{"compound": "amorphous In-Ga-Zn oxide (In:Ga:Zn = 2:1:3)", "system": "O atom (bonded to 2 In and 1 Zn; 2.67 Å from the defect) at an O vacancy holding one H (charge +1; as H on metal; the missing O was bonded to 3 In; nearest metals In at 2.1 Å, In at 2.2 Å, In at 2.6 Å, Ga at 2.7 Å and Ga at 3.2 Å)", "method": "DFT-r2SCAN", "remark": "such values missed their lab check; a learned potential made the glass", "¹⁷O quadrupolar coupling constant C_Q [MHz]": 5.16, "asymmetry parameter of the nuclear quadrupole interaction": 0.41}
{"compound": "Ru(0001), with a quarter layer of O in hcp hollows (2×2)", "system": "Cl atom (bonded to Ta, and to 2 Ru of the surface) of intact adsorbed TaCl5, coverage 0.99 per nm²", "method": "r2SCAN ΔSCF on r2SCAN+rVV10 geometries", "remark": "not checked against measurements", "ΔEB(Cl 2p3/2) + Φ(adsorbate-free surface), relative to the average over 5 Cl bonded to Ta in gaseous TaCl₅ [eV]": -1.93, "initial-state part of the Cl 2p3/2 shift (relative to Cl bonded to Ta in gaseous TaCl5, a mean over 5 such atoms, after adding the adsorbate-free surface's work function) [eV]": 0.74, "final-state (screening) part of the Cl 2p3/2 shift (relative to Cl bonded to Ta in gaseous TaCl5, a mean over 5 such atoms, after adding the adsorbate-free surface's work function) [eV]": -2.67}
{"compound": "the reaction Ni(CH2CHCH2)2* → Ni(CH2CHCH2)(CH2CHCH)* + H* on Ni-terminated δ-Ni2Si(100) (axes b < a < c) precovered with 2.9 CH2CHCH2 per nm²", "system": "1.05 nm² cell", "method": "rev-vdW-DF2", "remark": "the layer rearranges into a higher form than its reference, and a lower one may exist", "stretched C-H bond length in the TS geometry (bond breaking) [Å]": 1.78, "TS imaginary mode frequency with a frozen slab (absolute value) [1/cm]": 680, "q_Bader(ads) at the TS [e]": -0.42, "zero-point energy correction to the forward activation energy [eV]": -0.15}
{"compound": "aqueous [Te(H3SiO4)(OH)3]", "system": "seesaw, singlet, ligand bound by 1 O, protonated at O ×3; ligand, in any protonation state: silicate", "method": "ωB97M-V/SMD//B3LYP-D4 with no outer waters", "HOMO energy level (E_HOMO) [eV]": -10.707, "E_LUMO (possibly a diffuse state) [eV]": 0.359, "solvation energy ΔE_solv in implicit solvent [kJ mol⁻¹]": -117.9, "total dipole moment [D]": 3.96}
{"compound": "unsupported 6-cation-layer Hf₀.₅Zr₀.₅O₂ (-111) slab cleaved from the monoclinic P21/c phase", "system": "Hf and Zr in alternate planes, bare, doped with 1 Ta for Hf and 1 N for O per 44 Å² cell, dopants in the middle layers", "method": "r2SCAN+rVV10", "remark": "not checked against measurements; the k-mesh can miss a band edge", "E_vac − E_VBM at the surface with the higher E_vac [eV]": 6.87, "ionisation energy on the lower-vacuum-level side [eV]": 6.71, "electron affinity χ on the side with the higher vacuum level [eV]": 3.12, "electron affinity (E_vac − EC), lower-E_vac surface [eV]": 2.96, "computed E_gap (counting any surface states) [eV]": 3.8}
{"compound": "reaction vtms* → Si(CH3)3* + CH2CH* on Al/Cu-terminated θ-CuAl2(101)", "system": "vtms: vinyltrimethylsilane, SiC5H12", "method": "harmonic transition-state theory on RPBE//rev-vdW-DF2", "remark": "the surface itself rearranges", "log10 of the reverse rate constant in s⁻¹ at 300 °C, per site at unit coverages": -0.1, "log10 of the reaction probability per incident gas molecule at 300 °C": -19.7}
{"compound": "reaction Al(C2H5)(EtCp)* → Al(EtCp)* + C2H5* on Al-terminated NiAl(100)", "method": "harmonic transition-state theory on rev-vdW-DF2", "remark": "this method missed its lab check on barriers; an adsorbate's ring lies on the surface, and has nearly left its metal; the saddle is mainly another motion than the bond's breaking", "log10 of the forward rate coefficient in s⁻¹ at 200 °C": 6.3, "log10 of the forward rate coefficient in s⁻¹ at 300 °C": 7.3, "log10 of the forward rate coefficient in s⁻¹ at 400 °C": 8.0, "log10 of the reverse rate constant in s⁻¹ at 300 °C, per site at unit coverages": 3.9}
{"compound": "Br-substituted α-Al₂O₃(1-102) (initially bare, 6.6 O replaced per nm², 2 Br per replaced O)", "system": "periodic surface cell, 1.22 nm² in area", "method": "rev-vdW-DF2//r2SCAN+rVV10", "remark": "a rebuilt layer, which a real surface needn't reach", "E_vac(modified) − E_vac(unmodified), each relative to the potential deep in the slab [eV]": 1.62}
{"compound": "chlorinated monoclinic HfO2(-111), with 9.2 Cl per nm²", "system": "ligand transfer Cl* + H(Me2amd) → Me2amd* + HCl (Me2amd = N,N'-dimethylacetamidinate), which hands Me2amd to a top Hf atom (originally bonded to 4 O and 3 Cl), 1.31 nm² cell", "method": "ωB97M-V//r2SCAN+rVV10", "remark": "not checked against measurements; includes the strain of a crowded layer", "adsorption energy before reaction (negative if bound) [eV]": -0.55, "E_rxn for the most stable form of the surface found, isolated reactants to isolated products [eV]": 0.98}
{"compound": "interstitial H atom near the interface of Al₂SiO₅ with GaN(0001)", "system": "amorphous Al₂SiO₅ side of interface 2, 2.8 Å in, GaN N face (000-1), bonds to 1 O when q = +1, to 1 Al when q = -1", "method": "HISS", "remark": "one site in one model; one charge is only metastable; its depth differs with its charge; the same calculation in HSE06 missed its lab check", "ε(+1/0) − E_VBM, GaN [eV]": 6.04}
{"compound": "MgO", "space_group": "Fm-3m", "system": "Al on Mg's site next to B on Mg's site, charge +2, atom: B with 3 O at 1.41 Å and 3 Mg at 2.44 to 2.45 Å, part of the defect", "method": "HSE06 ΔSCF on r2SCAN geometries", "remark": "such values missed their lab check, which had only other elements", "B 1s XPS chemical shift vs. B on the Mg site (q = +1) [eV]": 0.26}
{"compound": "the reaction Hf(MeCp)2(CH3)* → Hf(MeCp)2* + CH3* on Hf/N-terminated HfN(100)", "method": "rev-vdW-DF2", "remark": "this method puts whole depositions too far uphill", "reaction energy for separately adsorbed reactants and products [eV]": -0.05}
{"compound": "pristine β-Si₃N₄(0001)", "system": "F atom (bonded to N; one of 3 alike) of intact adsorbed NF3, surface coverage 0.67 nm⁻²", "method": "PBEsol ΔSCF on r2SCAN+rVV10 geometries", "remark": "not checked against measurements; the surface is metastable, as it has a lower form; at best metastable, as a reacted form is lower; less sure, as electrons probably drifted into a level that the hole pulls down", "EB(F 1s) − EB(F 1s, F bonded to N in NF₃ gas) [eV]": -0.95}
{"compound": "Hf on Si's site near the interface of Hf0.5Zr0.5O2/SiO2 on Si(001)", "system": "0.8 Å into the amorphous SiO2 from interface 2, the first interface of SiO2 with Hf0.5Zr0.5O2, at a site bonded to 4 O", "method": "DFT-r2SCAN", "remark": "one site in one model; shallow levels aren't counted", "charge state stable for all Fermi levels in the Si band gap [e]": 0.00}
{"compound": "amorphous As2Se3", "system": "reaction As-As + HF → As-F + H-As of one molecule with one As-As bond, at one 2.46 Å bond picked as typical, with the attacked As bonded to 2 Se and 1 As, and the leaving As to 2 Se and 1 As at angles of 88° and 105° to the bond, at the transition state", "method": "r2SCAN+rVV10", "remark": "a learned potential made the glass; the highest of 2 saddles", "wavenumber of the imaginary mode with the remaining glass immobilised [1/cm]": 975, "distance between the attacked and leaving As atoms [Å]": 2.44, "As(attacked)–F(molecule) distance [Å]": 2.35, "separation of the migrating hydrogen from the molecule-derived fluorine [Å]": 1.48, "As(leaving)–H(transferred) distance [Å]": 1.60}
{"compound": "aqueous cleavage of the Si-O bond of Si(OH)2-O in the ring Si(OH)2O(SiH2O)4 (a cluster model of SiO2) by HF with H3PO4", "system": "3 additional explicit water molecules, 1 M preassociated etchant, associative pathway", "method": "ωB97M-V/C-PCM//B3LYP-D4", "remark": "this method missed its lab check", "activation free energy at 25 °C (largest rise from the reactants or any earlier minimum) [kJ mol⁻¹]": 46.9, "decadic logarithm of the Eyring–Polanyi rate per bond in s⁻¹ at 25 °C with the pre-formed etchant complex at 1 mol dm⁻³": 4.6}